Task: estimate the r2SCAN+rVV10 result for a cluster of 3 Mg atoms on the bare TiN(100) surface (lowest flat-lying form).
Answer: minimum Mg–Mg distance within the cluster 2.95 angstrom, d_min to surface N 2.13 angstrom, net spin magnetization of the cluster by Hirshfeld partitioning 0.2 μB and adhesion energy relative to the free cluster frozen in its supported geometry (positive = bound) 3.76 eV

Q: What does r2SCAN+rVV10 give for the Mg_n cluster (n = 2) on a clean wurtzite ZnO(10-10) slab (lowest flat-lying form)?
A: The minimum Mg–Mg distance within the cluster is 3.39 angstrom, the d_min to surface O is 1.99 angstrom, the net spin magnetization of the cluster by Hirshfeld partitioning is 0.0 μB and the adhesion energy relative to the free cluster frozen in its supported geometry (positive = bound) is 4.12 eV.